Simulation summary

hybrid DFT (HSE06) predicts that tetragonal KMnP (P4/nmm) has a theoretical band-gap energy of 2.0 eV.